First-principles data

## Ca$_{3}$CoC$_{3}$N$_{3}$ in P6$_{3}$/m, hexagonal
DFT-r2SCAN results
electron density of states mass: 0.93 m_e
effective density of conduction states at 300 K: 2.2e+19 per cm³
distance to the next conduction band: 0.66 eV
hole mass: 4.0 m_e
hole density of states mass: 13 m_e
effective density of valence states at 300 K: 1.1e+21 per cm³

## CrAl$_{2}$Ac$_{3}$O$_{9}$ in P$\bar{3}$m1, trigonal
r2SCAN+U shifted to the HSE06 gap results
refractive index at long wavelengths: 2.01
electronic permittivity: 4.05
refractive index at 589 nm: 2.04
birefringence at long wavelengths: 0.001
birefringence at 589 nm: 0.001
Abbe number: 55

## Ag2CdSiTeS3 in Cm
DFT-r2SCAN results
elastic constant (C46): -0.7 GPa

## CoLiK$_{2}$Cl$_{6}$ in P$\bar{3}$m1, trigonal
r2SCAN+U+rVV10 results
mean Bader charge (K): 0.88 e
mean Bader charge (Li): 0.90 e
mean Bader charge (Co): 1.19 e
mean Bader charge (Cl): -0.64 e

## NpY$_{2}$K$_{2}$S$_{6}$ in C2/m, monoclinic
r2SCAN+rVV10 results
magnetic moment: 0.00 μB/atom

## AgTlSe in Pnma, orthorhombic
DFT-r2SCAN results
computed band gap: 0.91 eV

## GaAl2CrS6 in C2/c
DFT-r2SCAN results
magnetic moment: 0.30 μB/atom

## VMoB2 in Pmc21
DFT-r2SCAN results
field gradient Vzz (V): 0.63 ×10²¹ V/m²
field gradient's asymmetry (V): 0.29
quadrupole coupling size (V): 0.793 MHz
highest NQR line (V): 0.169 MHz
field gradient Vzz (Mo): 2.27 ×10²¹ V/m²
field gradient's asymmetry (Mo): 0.43